Computed values

DFT-PBEsol gives orthorhombic Zn2Mg6SeS5Te2 (Fmm2, #42) an electron effective mass m* of 0.21 m_e.
DFT-r2SCAN predicts that rhombohedral Pb3Mg2S3Se2 (R-3m, #166) has an electron effective mass m* of 0.31 m_e.
optPBE-vdW gives monoclinic HgCd5S3Se3 (Cm, #8) an electron effective mass m* of 0.06 m_e.
HSE06+D3(BJ) predicts that a sheet of W4MoS6Te4 (Cm) (1 layer) has an electron effective mass m* of 0.60 m_e.
SCAN gives orthorhombic zirconium dioxide (Pbcn, #60) an electron effective mass m* of 1.46 m_e.
r2SCAN+D3(BJ) gives monoclinic Al3InAs3Sb (Cm, #8) an electron effective mass m* of 0.11 m_e.
LDA+U+SOC predicts that trigonal manganese(II) fluorosulfate (P-3, #147) has an electron effective mass m* of 0.61 m_e.
DFT-r2SCAN predicts that MgGaAlSe2TeS (P1) has an electron effective mass m* of 0.26 m_e.
r2SCAN+rVV10 gives Mn2GeI6 (P-31m) (remark: not the ground state; doubtful) an electron effective mass m* of 2.26 m_e.
DFT-PBEsol gives tetragonal hafnium germanate (I41/amd, #141) an electron effective mass m* of 0.45 m_e.
MS1 predicts that triclinic CaSb2F12 (P-1, #2) has an electron effective mass m* of 0.93 m_e.
DFT (LDA) gives cubic cesium fluorosilicate (Fm-3m, #225) an electron effective mass m* of 0.56 m_e.
DFT-PBEsol predicts that tetragonal Lu4SrBa5O10Te2 (I4mm, #107) has an electron effective mass m* of 0.46 m_e.
DFT (LDA) predicts that monoclinic In3BiSe6 (P21/m, #11) has an electron effective mass m* of 0.28 m_e.
DFT-PBEsol predicts that monoclinic TaLaSrBaO6 (Cm, #8) has an electron effective mass m* of 0.87 m_e.
r2SCAN+rVV10 predicts that PtTeCl2 (P-1) has an electron effective mass m* of 0.57 m_e.
HSEsol gives a 2D slab of orthorhombic AlGaS3 (Cmc21, #36) (2 layers thick) an electron effective mass m* of 0.32 m_e.
r2SCAN+D3(BJ) gives trigonal AsSCl (P3m1, #156) an electron effective mass m* of 0.50 m_e.
r2SCAN+SOC gives Na3Tl2Br5 (C2/m) an electron effective mass m* of 1.12 m_e.
DFT-PBEsol predicts that triclinic CuSc2S2Te2O14 (P-1, #2) (remark: doubtful: a reported test of magnetic order or of stability may not show what is said of it) has an electron effective mass m* of 3.03 m_e.
optB88-vdW gives epsilon-indium monoselenide (P-6m2, #187) an electron effective mass m* of 0.07 m_e. In experiments on InSe (phase not stated), the electron mass is 0.143 m_e.
r2SCAN+rVV10 gives rhombohedral PdSrF6 (R-3m, #166) (remark: doubtful) an electron effective mass m* of 1.50 m_e.
LAK predicts that GaAl4As4Sb (Cm) has an electron effective mass m* of 0.12 m_e.
HISS predicts that orthorhombic Ni3Fr2Te4 (Fmmm, #69) has an electron effective mass m* of 0.57 m_e.